Computed values

We ran LDA on ordered SnSe$_{0.75}$Te$_{0.25}$ (Cmmm, No. 65) and found that its formation energy is -0.34 eV/atom.
We ran r2SCAN on MnTe (manganese(II) telluride) (Cmc2$_{1}$, No. 36) and found that its largest spin moment on one atom is 4.477 μB. As measured, MnTe (NiAs type, P63/mmc) has an ordered moment of 5 μB (for Mn).
When ordered In$_{0.8}$Ga$_{0.2}$N (I$\bar{4}$, No. 82) is calculated with r2SCAN, the density is 6.787 g/cm³, the mean distance to the nearest neighbour is 2.057 Å, the lattice constant a is 7.733 Å, the lattice constant c is 4.902 Å and the mean distance from the N site to its 4 nearest neighbours is 2.122 Å.
We ran WC on Lu$_{2}$SnN (R$\bar{3}$m, No. 166) and found that its density of states within about 0.2 eV of the Fermi level is 0.255 states/eV per atom and its mean Fermi velocity is 6.499 10⁵ m/s.
When AlBP$_{2}$ (Pmn2$_{1}$, No. 31) is calculated with PET-OMat-S (machine-learned potential), the volume is 15.9 Å³/atom.
When RbBiIn$_{2}$Cl$_{6}$ (R3, No. 146) is calculated with SevenNet-l3i5 (machine-learned potential), the elastic constant C44 is 5.61 GPa, the Poisson's ratio (Hill average) is 0.386, the longitudinal speed of sound in a polycrystal is 2.365 km/s, the transverse speed of sound in a polycrystal is 1.018 km/s and the elastic Debye temperature is 102.4 K.
We ran WC on SrCa$_{2}$In$_{2}$As$_{4}$ (C2/m, No. 12) (remark: doubtful: it includes the strain energy of another functional's geometry) and found that its formation energy is -0.84 eV/atom.
We ran r2SCAN on B$_{2}$Se$_{3}$ (diboron triselenide) (Cmc2$_{1}$, No. 36) and found that its density is 4.933 g/cm³, its mean distance to the nearest neighbour is 2.044 Å, its lattice constant a is 10.22 Å, its lattice constant b is 6.030 Å, its lattice constant c is 5.648 Å and its mean distance from the Se site to its first shell of neighbours is 2.080 Å.